Relaxed structures from a DFT study of the reaction N-H* + BEt3 → N-BEt2* + C2H6 (first ligand exchange) on β-Si3N4(0001) with 6.0 NH2 and 6.0 NH per nm²

They can include metastable forms, forms that only their symmetry keeps from distorting, and reference structures, such as a clean host or a free molecule. Many lattices were held, and may come from another functional. Learned potentials proposed many of the starting structures, and made any amorphous part.

A slab (1 B, 6 C, 60 H, 69 N and 45 Si atoms), relaxed in r2SCAN+rVV10 with the first 60 atoms held:
181
Lattice="13.1581 0 0 -6.5791 11.3953 0 0 0 27.5" pbc="T T F"
H 10.907 0.976 6
H 6.859 1.361 6
H 1.971 1.461 6
H 4.328 4.775 6
H 0.28 5.159 6
H 8.55 5.26 6
H -2.251 8.573 6
H 6.859 8.958 6
H 1.971 9.058 6
H 4.546 1.866 6.36
H -0.657 2.727 6.36
H 9.269 3.005 6.359
H -2.033 5.664 6.36
H 5.922 6.525 6.36
H 2.689 6.803 6.359
H 4.546 9.463 6.36
H -0.657 10.323 6.36
H -3.89 10.602 6.359
N 8.772 0 7.197
Si 10.487 0.212 7.197
Si 7.731 1.379 7.197
Si 1.52 2.207 7.197
N -0.203 2.392 7.197
N 4.609 2.426 7.197
N 8.752 2.779 7.197
N 2.193 3.798 7.197
Si 3.908 4.011 7.197
Si 1.152 5.177 7.197
Si 8.099 6.006 7.197
N -1.97 6.225 7.197
N 6.376 6.191 7.197
N 2.173 6.577 7.197
N -4.386 7.597 7.197
Si -2.672 7.809 7.197
Si 7.731 8.975 7.197
Si 1.52 9.804 7.197
N -0.203 9.989 7.197
N 4.609 10.023 7.197
N -4.406 10.375 7.197
N 4.386 0 8.649
N 10.985 1.02 8.649
N 1.97 1.372 8.649
N 6.783 1.406 8.649
Si 5.059 1.591 8.649
Si -1.152 2.42 8.649
Si 9.251 3.586 8.649
N -2.193 3.799 8.649
N 4.406 4.818 8.649
N 0.203 5.205 8.649
N 8.549 5.171 8.649
Si -1.52 5.389 8.649
Si 5.427 6.218 8.649
Si 2.672 7.384 8.649
N 4.386 7.597 8.649
N -2.173 8.617 8.649
N 1.97 8.969 8.649
N 6.782 9.003 8.649
Si 5.059 9.188 8.649
Si -1.152 10.017 8.649
Si -3.908 11.183 8.649
Si 10.494 0.201 10.102
Si 7.739 1.39 10.102
Si 1.504 2.21 10.101
N -0.22 2.394 10.093
N 4.617 2.413 10.091
N 8.763 2.79 10.094
N 2.192 3.801 10.132
Si 3.914 3.998 10.101
Si 1.158 5.19 10.103
Si 8.087 6.007 10.101
N -1.959 6.213 10.095
N 6.363 6.19 10.093
N 2.182 6.592 10.093
N -4.385 7.598 10.131
Si -2.664 7.797 10.101
Si 7.737 8.987 10.102
Si 1.505 9.802 10.105
N -0.219 9.987 10.094
N 4.613 10.007 10.099
N -4.404 10.391 10.093
N 2.193 11.391 10.137
Si 5.075 1.584 11.548
Si 2.682 7.394 11.548
Si -1.179 10.014 11.545
N 4.373 0.003 11.632
N 10.992 1 11.555
N 1.948 1.381 11.555
N 6.795 1.419 11.554
Si -1.162 2.411 11.556
Si 9.248 3.602 11.555
N -2.191 3.802 11.648
N 4.418 4.793 11.554
N 0.222 5.237 11.562
N 8.532 5.174 11.552
Si -1.502 5.391 11.56
Si 5.423 6.198 11.555
N 4.395 7.594 11.643
N -2.167 8.601 11.556
N 1.94 8.963 11.576
N 6.794 9.015 11.557
Si 5.078 9.183 11.558
Si -3.924 11.203 11.554
N -0.147 2.445 12.929
N 4.566 2.437 12.931
N 8.754 2.726 12.935
N 6.425 6.212 12.936
N -2.018 6.259 12.94
N 2.232 6.505 12.941
N 4.543 10.048 12.936
N -0.182 10.072 12.928
N -4.418 10.329 12.936
Si 10.478 0.239 13.029
Si 7.719 1.373 13.023
Si 1.544 2.216 13.02
Si 3.915 4.008 13.02
Si 1.158 5.161 13.021
Si 8.119 6.002 13.018
Si -2.691 7.83 13.019
Si 7.722 8.961 13.022
Si 1.506 9.84 13.009
N 8.772 0 13.186
N 2.207 3.803 13.18
N 8.766 7.594 13.176
H 4.155 1.807 13.621
H 9.514 2.672 13.618
H -0.482 3.133 13.607
H -2.444 5.623 13.617
H 3.043 6.351 13.551
H 6.071 6.873 13.628
H -3.664 10.284 13.623
H -0.5 10.805 13.569
H 4.374 9.438 13.729
H 1.94 7.879 14.111
N 10.93 1.185 14.389
N 6.723 1.287 14.425
N 2.105 1.385 14.424
N 4.369 4.895 14.412
N 0.158 5.119 14.424
N 8.695 5.177 14.418
N -2.284 8.752 14.415
N 6.727 8.894 14.435
H 11.907 1.435 14.464
H -0.528 5.855 14.531
N 1.675 8.81 14.482
H -1.35 9.107 14.537
H 1.786 0.437 14.571
H 6.061 2.031 14.595
H 8.391 4.227 14.579
H 5.336 5.127 14.58
H 0.687 8.653 14.686
H 6.171 9.704 14.673
H 10.559 0.857 15.271
H 7.192 0.995 15.273
H 2.067 1.926 15.278
H 3.85 4.748 15.265
H 0.657 4.957 15.29
H 8.7 5.719 15.271
H 3.97 7.578 15.266
H -2.691 8.457 15.291
H 7.196 8.538 15.258
H 4.036 10.274 15.797
H 2.633 6.664 15.925
H 2.485 11.084 15.907
H -0.268 10.171 15.963
C 3.266 7.549 16.116
B 2.315 8.863 16.093
C 3.079 10.266 16.343
H 0.439 7.779 16.708
C 0.981 8.694 17.009
C 0.013 9.881 16.984
H 4.571 6.306 17.366
C 4.084 7.289 17.38
H 0.468 10.771 17.431
H 4.877 8.034 17.5
H -0.92 9.692 17.526
C 3.365 10.611 17.809
H 10.44 0.188 17.92
H 1.276 8.506 18.05
H 3.464 7.33 18.281
H 4.005 9.867 18.287
H 2.442 10.654 18.396

A slab (1 B, 6 C, 60 H, 69 N and 45 Si atoms), relaxed in r2SCAN+rVV10 with the first 60 atoms held:
181
Lattice="13.1581 0 0 -6.5791 11.3953 0 0 0 27.5" pbc="T T F"
H 10.907 0.976 6
H 6.859 1.361 6
H 1.971 1.461 6
H 4.328 4.775 6
H 0.28 5.159 6
H 8.55 5.26 6
H -2.251 8.573 6
H 6.859 8.958 6
H 1.971 9.058 6
H 4.546 1.866 6.36
H -0.657 2.727 6.36
H 9.269 3.005 6.359
H -2.033 5.664 6.36
H 5.922 6.525 6.36
H 2.689 6.803 6.359
H 4.546 9.463 6.36
H -0.657 10.323 6.36
H -3.89 10.602 6.359
N 8.772 0 7.197
Si 10.487 0.212 7.197
Si 7.731 1.379 7.197
Si 1.52 2.207 7.197
N -0.203 2.392 7.197
N 4.609 2.426 7.197
N 8.752 2.779 7.197
N 2.193 3.798 7.197
Si 3.908 4.011 7.197
Si 1.152 5.177 7.197
Si 8.099 6.006 7.197
N -1.97 6.225 7.197
N 6.376 6.191 7.197
N 2.173 6.577 7.197
N -4.386 7.597 7.197
Si -2.672 7.809 7.197
Si 7.731 8.975 7.197
Si 1.52 9.804 7.197
N -0.203 9.989 7.197
N 4.609 10.023 7.197
N -4.406 10.375 7.197
N 4.386 0 8.649
N 10.985 1.02 8.649
N 1.97 1.372 8.649
N 6.783 1.406 8.649
Si 5.059 1.591 8.649
Si -1.152 2.42 8.649
Si 9.251 3.586 8.649
N -2.193 3.799 8.649
N 4.406 4.818 8.649
N 0.203 5.205 8.649
N 8.549 5.171 8.649
Si -1.52 5.389 8.649
Si 5.427 6.218 8.649
Si 2.672 7.384 8.649
N 4.386 7.597 8.649
N -2.173 8.617 8.649
N 1.97 8.969 8.649
N 6.782 9.003 8.649
Si 5.059 9.188 8.649
Si -1.152 10.017 8.649
Si -3.908 11.183 8.649
Si 10.493 0.2 10.103
Si 7.739 1.389 10.101
Si 1.504 2.207 10.101
N -0.22 2.391 10.095
N 4.616 2.413 10.092
N 8.761 2.791 10.093
N 2.192 3.799 10.132
Si 3.914 3.998 10.1
Si 1.159 5.189 10.101
Si 8.087 6.007 10.102
N -1.962 6.211 10.093
N 6.362 6.19 10.093
N 2.181 6.591 10.091
N -4.386 7.598 10.133
Si -2.664 7.797 10.102
Si 7.738 8.987 10.102
Si 1.505 9.801 10.107
N -0.219 9.988 10.094
N 4.617 10.009 10.096
N -4.4 10.39 10.093
N 2.193 11.392 10.134
Si 2.673 7.399 11.548
N 4.381 0.002 11.639
N 10.991 0.998 11.559
N 1.946 1.375 11.555
N 6.794 1.425 11.552
Si 5.075 1.586 11.551
Si -1.165 2.406 11.557
Si 9.246 3.601 11.555
N 10.965 3.796 11.644
N 4.416 4.798 11.554
N 0.215 5.222 11.555
N 8.531 5.175 11.555
Si -1.506 5.383 11.554
Si 5.421 6.204 11.555
N 4.39 7.596 11.645
N -2.167 8.599 11.555
N 1.942 8.967 11.571
N 6.796 9.019 11.559
Si 5.077 9.184 11.555
Si -1.168 10.009 11.553
Si -3.915 11.2 11.554
N -0.159 2.425 12.939
N 4.556 2.446 12.931
N 8.754 2.725 12.936
N -2.02 6.247 12.934
N 6.425 6.221 12.937
N 2.213 6.492 12.925
N -0.169 10.042 12.934
N 4.552 10.047 12.936
N -4.4 10.321 12.938
Si 10.471 0.229 13.025
Si 7.716 1.37 13.02
Si 1.534 2.207 13.019
Si 3.898 4.017 13.013
Si 1.146 5.153 13.014
Si 8.12 6.007 13.02
Si -2.678 7.822 13.018
Si 7.728 8.961 13.021
Si 1.52 9.823 13.03
N 8.766 0.006 13.181
N 2.194 3.794 13.178
N -4.383 7.597 13.185
H 4.132 1.812 13.61
H 9.509 2.68 13.622
H -0.497 3.105 13.622
H -2.436 5.614 13.619
H 3.007 6.371 13.561
H 6.083 6.898 13.621
H -3.637 10.27 13.615
H -0.514 10.722 13.614
H 4.212 9.411 13.653
H 1.902 7.886 14.142
N 10.92 1.124 14.428
N 6.701 1.313 14.412
N 2.102 1.376 14.42
N 4.338 4.926 14.416
N 0.148 5.107 14.422
N 8.681 5.174 14.424
N -2.219 8.717 14.421
N 1.937 8.872 14.42
N 6.725 8.903 14.431
H 11.899 1.349 14.545
H 6.026 2.056 14.524
H -0.518 5.861 14.534
H -1.232 8.911 14.537
H 1.797 0.421 14.556
H 8.368 4.223 14.564
H 5.318 5.138 14.551
H 6.102 9.686 14.578
H 10.501 0.807 15.293
H 7.157 1.083 15.284
H 2.055 1.905 15.281
H 3.901 4.619 15.275
H 0.659 4.947 15.281
H 8.638 5.711 15.28
H -2.631 8.383 15.283
H 7.23 8.681 15.28
B 2.081 9.053 15.811
H 2.074 11.277 15.782
H 2.676 6.937 16.097
H -3.212 10.713 16.062
H -0.233 10.476 16.451
C 1.957 10.468 16.509
C 2.247 7.745 16.706
H 1.231 7.397 16.958
H -4.689 11.005 16.99
H -4.106 8.547 17.058
C -3.648 10.676 17.064
C 0.576 10.575 17.185
H 2.733 10.605 17.274
H 3.465 0.009 17.681
H 7.016 0.138 17.696
H -2.513 8.939 17.712
C -3.552 9.277 17.658
H 4.066 8.259 17.79
H 0.439 9.785 17.93
C 3.051 7.905 17.998
H 3.14 6.964 18.549
H 2.589 8.634 18.671
H -3.963 9.239 18.67

A slab (1 B, 6 C, 60 H, 69 N and 45 Si atoms), relaxed in r2SCAN+rVV10 with the first 60 atoms held:
181
Lattice="13.1581 0 0 -6.5791 11.3953 0 0 0 27.5" pbc="T T F"
H 10.907 0.976 6
H 6.859 1.361 6
H 1.971 1.461 6
H 4.328 4.775 6
H 0.28 5.159 6
H 8.55 5.26 6
H -2.251 8.573 6
H 6.859 8.958 6
H 1.971 9.058 6
H 4.546 1.866 6.36
H -0.657 2.727 6.36
H 9.269 3.005 6.359
H -2.033 5.664 6.36
H 5.922 6.525 6.36
H 2.689 6.803 6.359
H 4.546 9.463 6.36
H -0.657 10.323 6.36
H -3.89 10.602 6.359
N 8.772 0 7.197
Si 10.487 0.212 7.197
Si 7.731 1.379 7.197
Si 1.52 2.207 7.197
N -0.203 2.392 7.197
N 4.609 2.426 7.197
N 8.752 2.779 7.197
N 2.193 3.798 7.197
Si 3.908 4.011 7.197
Si 1.152 5.177 7.197
Si 8.099 6.006 7.197
N -1.97 6.225 7.197
N 6.376 6.191 7.197
N 2.173 6.577 7.197
N -4.386 7.597 7.197
Si -2.672 7.809 7.197
Si 7.731 8.975 7.197
Si 1.52 9.804 7.197
N -0.203 9.989 7.197
N 4.609 10.023 7.197
N -4.406 10.375 7.197
N 4.386 0 8.649
N 10.985 1.02 8.649
N 1.97 1.372 8.649
N 6.783 1.406 8.649
Si 5.059 1.591 8.649
Si -1.152 2.42 8.649
Si 9.251 3.586 8.649
N -2.193 3.799 8.649
N 4.406 4.818 8.649
N 0.203 5.205 8.649
N 8.549 5.171 8.649
Si -1.52 5.389 8.649
Si 5.427 6.218 8.649
Si 2.672 7.384 8.649
N 4.386 7.597 8.649
N -2.173 8.617 8.649
N 1.97 8.969 8.649
N 6.782 9.003 8.649
Si 5.059 9.188 8.649
Si -1.152 10.017 8.649
Si -3.908 11.183 8.649
Si 10.49 0.205 10.1
Si 7.739 1.39 10.102
Si 1.506 2.208 10.1
N -0.218 2.393 10.092
N 4.618 2.41 10.095
N 8.759 2.793 10.094
N 2.192 3.799 10.128
Si 3.914 3.995 10.1
Si 1.157 5.188 10.1
Si 8.086 6.007 10.101
N -1.962 6.213 10.093
N 6.361 6.191 10.094
N 2.178 6.592 10.092
N -4.384 7.596 10.127
Si -2.664 7.798 10.1
Si 7.739 8.985 10.102
Si 1.508 9.804 10.101
N -0.217 9.983 10.099
N 4.611 10.009 10.1
N -4.398 10.388 10.093
N 2.192 11.394 10.125
N 10.975 1.018 11.545
N 1.96 1.376 11.55
N 6.8 1.414 11.556
Si 5.082 1.584 11.557
Si -1.165 2.413 11.551
Si 9.244 3.602 11.557
N -2.195 3.804 11.648
N 4.411 4.797 11.552
N 0.212 5.222 11.552
N 8.526 5.174 11.554
Si -1.508 5.391 11.557
Si 5.415 6.2 11.553
Si 2.67 7.395 11.551
N -2.168 8.6 11.553
N 1.96 8.975 11.564
N 6.796 9.005 11.557
Si 5.077 9.182 11.555
Si -1.158 9.999 11.564
Si -3.906 11.199 11.552
N 4.388 7.593 11.65
N -2.185 11.39 11.651
N -0.147 2.429 12.923
N 4.576 2.451 12.937
N 8.745 2.734 12.941
N 6.418 6.206 12.938
N -2.019 6.26 12.941
N 2.185 6.508 12.933
N 4.576 10.069 12.929
N -4.411 10.332 12.934
Si 10.49 0.248 13.023
Si 7.721 1.371 13.026
Si 1.545 2.206 13.014
Si 3.904 4.016 13.016
Si 1.143 5.147 13.012
Si 8.114 6.001 13.02
Si -2.694 7.83 13.015
Si 7.733 8.965 13.014
Si 1.541 9.839 13.009
N -0.152 10.001 12.959
N 8.784 0.01 13.167
N 2.2 3.796 13.168
N 8.76 7.591 13.164
H 4.166 1.82 13.628
H 9.502 2.687 13.626
H -0.476 3.117 13.603
H -2.449 5.625 13.616
H 2.963 6.404 13.589
H -3.648 10.267 13.613
H -0.493 10.692 13.632
H 6.031 6.82 13.651
H 4.846 9.599 13.786
H 1.603 7.947 14.292
H 3.01 8.691 14.322
N 10.949 1.166 14.396
N 6.726 1.267 14.424
N 2.112 1.385 14.419
N 4.325 4.924 14.419
N 0.138 5.073 14.409
N 8.682 5.184 14.426
N -2.304 8.773 14.399
H 11.921 1.428 14.483
H -0.561 5.796 14.516
N 2.012 8.874 14.454
N 6.759 8.967 14.454
H 1.84 0.423 14.56
H 6.059 2.002 14.608
H 8.386 4.234 14.595
H 5.3 5.098 14.616
H -1.333 8.984 14.578
H 6.481 9.87 14.82
H 7.139 8.415 15.213
H 7.174 0.936 15.269
H 10.548 0.865 15.275
H 2.071 1.918 15.278
H 3.813 4.698 15.26
H 0.625 4.91 15.281
H 8.714 5.729 15.277
H -2.752 8.465 15.253
H 4.385 7.622 15.414
H -0.16 9.96 15.91
H 3.798 10.387 15.938
H -0.432 7.381 15.985
H 2.337 11.356 16.006
B 1.938 9.145 16.141
H 2.126 6.898 16.364
C 2.822 10.469 16.444
C 4.142 7.65 16.485
C 0.394 9.313 16.611
C 2.642 7.799 16.741
H 4.555 6.727 16.91
C -0.391 8.025 16.871
H 4.706 8.485 16.914
H -1.425 8.212 17.185
H 0.398 9.887 17.549
H 0.081 7.438 17.664
H 2.472 7.777 17.827
C 3.076 10.73 17.93
H 10.261 0.232 18.104
H 3.598 9.891 18.4
H 2.138 10.865 18.477

A slab (1 B, 6 C, 60 H, 69 N and 45 Si atoms), relaxed in r2SCAN+rVV10 with the first 60 atoms held:
181
Lattice="13.1581 0 0 -6.5791 11.3953 0 0 0 27.5" pbc="T T F"
H 10.907 0.976 6
H 6.859 1.361 6
H 1.971 1.461 6
H 4.328 4.775 6
H 0.28 5.159 6
H 8.55 5.26 6
H -2.251 8.573 6
H 6.859 8.958 6
H 1.971 9.058 6
H 4.546 1.866 6.36
H -0.657 2.727 6.36
H 9.269 3.005 6.359
H -2.033 5.664 6.36
H 5.922 6.525 6.36
H 2.689 6.803 6.359
H 4.546 9.463 6.36
H -0.657 10.323 6.36
H -3.89 10.602 6.359
N 8.772 0 7.197
Si 10.487 0.212 7.197
Si 7.731 1.379 7.197
Si 1.52 2.207 7.197
N -0.203 2.392 7.197
N 4.609 2.426 7.197
N 8.752 2.779 7.197
N 2.193 3.798 7.197
Si 3.908 4.011 7.197
Si 1.152 5.177 7.197
Si 8.099 6.006 7.197
N -1.97 6.225 7.197
N 6.376 6.191 7.197
N 2.173 6.577 7.197
N -4.386 7.597 7.197
Si -2.672 7.809 7.197
Si 7.731 8.975 7.197
Si 1.52 9.804 7.197
N -0.203 9.989 7.197
N 4.609 10.023 7.197
N -4.406 10.375 7.197
N 4.386 0 8.649
N 10.985 1.02 8.649
N 1.97 1.372 8.649
N 6.783 1.406 8.649
Si 5.059 1.591 8.649
Si -1.152 2.42 8.649
Si 9.251 3.586 8.649
N -2.193 3.799 8.649
N 4.406 4.818 8.649
N 0.203 5.205 8.649
N 8.549 5.171 8.649
Si -1.52 5.389 8.649
Si 5.427 6.218 8.649
Si 2.672 7.384 8.649
N 4.386 7.597 8.649
N -2.173 8.617 8.649
N 1.97 8.969 8.649
N 6.782 9.003 8.649
Si 5.059 9.188 8.649
Si -1.152 10.017 8.649
Si -3.908 11.183 8.649
Si 10.488 0.206 10.097
Si 7.739 1.39 10.101
Si 1.507 2.208 10.1
N -0.217 2.393 10.09
N 4.617 2.409 10.096
N 8.758 2.792 10.093
N 2.192 3.799 10.126
Si 3.913 3.995 10.1
Si 1.157 5.188 10.099
Si 8.087 6.007 10.1
N -1.963 6.214 10.092
N 6.361 6.191 10.094
N 2.178 6.593 10.094
N -4.385 7.597 10.127
Si -2.664 7.799 10.101
Si 7.739 8.985 10.102
Si 1.509 9.803 10.104
N -0.217 9.98 10.102
N 4.609 10.009 10.099
N -4.397 10.388 10.095
N 2.191 11.393 10.124
N 10.971 1.024 11.537
N 1.965 1.376 11.55
Si -1.164 2.414 11.548
N 0.211 5.224 11.548
Si 5.413 6.201 11.55
N 6.797 1.413 11.554
Si 5.08 1.582 11.559
Si 9.244 3.601 11.556
N -2.195 3.804 11.646
N 4.406 4.8 11.551
N 8.526 5.173 11.553
Si -1.509 5.391 11.555
Si 2.667 7.394 11.554
N 4.385 7.593 11.65
N -2.171 8.6 11.557
N 1.966 8.976 11.569
N 6.792 9.002 11.555
Si 5.073 9.183 11.554
Si -1.152 9.993 11.573
Si -3.904 11.197 11.555
N -2.182 11.386 11.66
N -0.147 2.423 12.92
N 4.574 2.454 12.937
N 8.742 2.736 12.94
N 6.416 6.205 12.933
N -2.024 6.26 12.936
N 2.176 6.514 12.943
N 4.586 10.079 12.928
N -4.417 10.331 12.937
Si 10.49 0.254 13.013
Si 7.72 1.37 13.023
Si 1.545 2.208 13.012
Si 3.902 4.02 13.016
Si 1.132 5.148 13.011
Si 8.111 5.998 13.018
Si -2.699 7.827 13.017
Si 7.729 8.961 13.011
Si 1.555 9.834 13.022
N -0.142 9.981 12.972
N 8.786 0.013 13.156
N 2.197 3.8 13.17
N 8.754 7.588 13.16
H 4.162 1.824 13.627
H 9.502 2.686 13.622
H -0.48 3.111 13.599
H -2.436 5.623 13.619
H 2.971 6.394 13.578
H -3.653 10.261 13.614
H 6.014 6.794 13.657
H -0.488 10.662 13.652
H 4.933 9.644 13.777
H 1.78 7.956 14.326
N 10.935 1.174 14.387
N 6.726 1.266 14.422
N 2.117 1.39 14.419
N 4.338 4.932 14.417
N 0.101 5.048 14.388
N 8.671 5.184 14.428
N -2.327 8.761 14.41
H 3.116 8.843 14.372
H 11.909 1.417 14.499
H -0.557 5.806 14.524
N 2.101 8.919 14.486
N 6.754 8.977 14.46
H 1.85 0.427 14.562
H 6.055 2 14.597
H 8.381 4.23 14.592
H 5.322 5.06 14.607
H -1.363 8.972 14.624
H 6.562 9.894 14.847
H 7.126 8.396 15.202
H 10.512 0.892 15.259
H 7.184 0.958 15.271
H 2.08 1.924 15.277
H 3.83 4.697 15.259
H 0.582 4.842 15.254
H 8.695 5.726 15.281
H -2.813 8.478 15.252
H 2.114 6.245 15.708
H 2.323 11.375 15.813
H -0.124 8.226 15.934
H -0.208 9.986 15.905
H 4.634 10.246 16.131
B 1.881 9.195 16.173
C 0.282 9.135 16.407
H 3.732 7.952 16.579
C 2.525 10.63 16.596
C 2.106 6.564 16.754
C 2.677 7.972 16.9
C 4.016 10.635 16.95
H 1.066 6.511 17.095
H 10.98 0.236 17.203
H 2.674 5.816 17.323
H 1.978 10.994 17.478
H 4.211 9.995 17.814
C -0.149 9.138 17.874
H 2.725 8.216 17.972
H -1.238 9.099 17.994
H 0.269 8.284 18.416
H 0.197 10.04 18.389

A slab (1 B, 6 C, 60 H, 69 N and 45 Si atoms), relaxed in r2SCAN+rVV10 with the first 60 atoms held:
181
Lattice="13.1581 0 0 -6.5791 11.3953 0 0 0 27.5" pbc="T T F"
H 10.907 0.976 6
H 6.859 1.361 6
H 1.971 1.461 6
H 4.328 4.775 6
H 0.28 5.159 6
H 8.55 5.26 6
H -2.251 8.573 6
H 6.859 8.958 6
H 1.971 9.058 6
H 4.546 1.866 6.36
H -0.657 2.727 6.36
H 9.269 3.005 6.359
H -2.033 5.664 6.36
H 5.922 6.525 6.36
H 2.689 6.803 6.359
H 4.546 9.463 6.36
H -0.657 10.323 6.36
H -3.89 10.602 6.359
N 8.772 0 7.197
Si 10.487 0.212 7.197
Si 7.731 1.379 7.197
Si 1.52 2.207 7.197
N -0.203 2.392 7.197
N 4.609 2.426 7.197
N 8.752 2.779 7.197
N 2.193 3.798 7.197
Si 3.908 4.011 7.197
Si 1.152 5.177 7.197
Si 8.099 6.006 7.197
N -1.97 6.225 7.197
N 6.376 6.191 7.197
N 2.173 6.577 7.197
N -4.386 7.597 7.197
Si -2.672 7.809 7.197
Si 7.731 8.975 7.197
Si 1.52 9.804 7.197
N -0.203 9.989 7.197
N 4.609 10.023 7.197
N -4.406 10.375 7.197
N 4.386 0 8.649
N 10.985 1.02 8.649
N 1.97 1.372 8.649
N 6.783 1.406 8.649
Si 5.059 1.591 8.649
Si -1.152 2.42 8.649
Si 9.251 3.586 8.649
N -2.193 3.799 8.649
N 4.406 4.818 8.649
N 0.203 5.205 8.649
N 8.549 5.171 8.649
Si -1.52 5.389 8.649
Si 5.427 6.218 8.649
Si 2.672 7.384 8.649
N 4.386 7.597 8.649
N -2.173 8.617 8.649
N 1.97 8.969 8.649
N 6.782 9.003 8.649
Si 5.059 9.188 8.649
Si -1.152 10.017 8.649
Si -3.908 11.183 8.649
Si 10.489 0.207 10.099
Si 7.738 1.391 10.102
Si 1.506 2.208 10.101
N -0.219 2.392 10.093
N 4.618 2.409 10.096
N 8.759 2.792 10.094
N 2.192 3.799 10.126
Si 3.913 3.995 10.1
Si 1.157 5.187 10.101
Si 8.087 6.006 10.1
N -1.961 6.213 10.094
N 6.361 6.189 10.093
N 2.178 6.592 10.092
N -4.384 7.596 10.124
Si -2.664 7.798 10.1
Si 7.74 8.984 10.1
Si 1.508 9.804 10.102
N -0.217 9.982 10.1
N 4.61 10.011 10.098
N -4.398 10.389 10.094
N 2.191 11.394 10.126
N 10.969 1.024 11.544
Si 2.672 7.395 11.549
N 1.961 1.377 11.552
N 6.799 1.414 11.556
Si 5.081 1.584 11.56
Si -1.165 2.414 11.553
Si 9.245 3.601 11.557
N -2.194 3.805 11.65
N 4.407 4.799 11.552
N 0.214 5.222 11.554
N 8.527 5.172 11.552
Si -1.506 5.392 11.559
Si 5.414 6.199 11.55
N 4.389 7.593 11.646
N -2.171 8.6 11.554
N 1.965 8.977 11.564
N 6.795 9 11.553
Si 5.077 9.183 11.55
Si -1.156 9.996 11.567
Si -3.907 11.199 11.555
N -2.185 11.389 11.658
N -0.152 2.418 12.929
N 4.578 2.456 12.94
N 8.743 2.737 12.941
N 6.417 6.2 12.934
N -2.012 6.263 12.941
N 2.188 6.51 12.935
N 4.591 10.077 12.924
N -4.418 10.331 12.935
Si 10.49 0.248 13.02
Si 7.722 1.371 13.025
Si 1.543 2.207 13.016
Si 3.901 4.02 13.018
Si 1.14 5.152 13.016
Si 8.112 5.996 13.017
Si -2.697 7.828 13.015
Si 7.733 8.958 13.007
Si 1.548 9.837 13.013
N -0.146 9.987 12.961
N 8.785 0.012 13.164
N 2.196 3.798 13.17
N 8.757 7.585 13.153
H 4.169 1.825 13.631
H 9.497 2.694 13.629
H -0.492 3.091 13.619
H -2.416 5.627 13.63
H 2.973 6.401 13.583
H -3.654 10.262 13.612
H -0.495 10.666 13.641
H 6.016 6.79 13.658
H 4.928 9.631 13.771
H 1.773 7.934 14.238
H 3.097 8.823 14.347
N 10.925 1.147 14.415
N 6.734 1.265 14.429
N 2.119 1.389 14.421
N 4.326 4.934 14.42
N 0.14 5.085 14.419
N 8.674 5.185 14.429
N -2.336 8.767 14.407
N 2.081 8.893 14.449
N 6.763 8.965 14.455
H 1.851 0.427 14.568
H 11.9 1.373 14.555
H 6.069 2.001 14.621
H 8.377 4.235 14.601
H 5.304 5.068 14.63
H -0.511 5.847 14.561
H -1.376 8.975 14.635
H 6.56 9.877 14.849
H 7.127 8.378 15.195
H -2.836 8.491 15.242
H 10.484 0.838 15.272
H 7.193 0.937 15.269
H 2.092 1.924 15.278
H 3.794 4.729 15.255
H 0.641 4.881 15.274
H 8.705 5.733 15.278
H -0.119 9.973 15.703
H 4.618 9.893 15.802
H -0.226 8.238 15.999
H 1.955 6.773 16.142
B 1.853 9.027 16.147
H 2.398 11.209 16.125
H 3.528 7.523 16.267
C 0.255 9.165 16.353
C 2.49 7.604 16.635
C 2.672 10.313 16.707
C 4.193 10.17 16.772
H 4.705 11.084 17.099
H 4.479 9.376 17.469
H 2.314 10.525 17.723
H -1.351 9.544 17.794
C -0.257 9.466 17.763
C 2.494 7.345 18.144
H 0.139 10.416 18.135
H 3.111 6.482 18.421
H 1.486 7.149 18.517
H 0.033 8.698 18.483
H 2.874 8.207 18.701
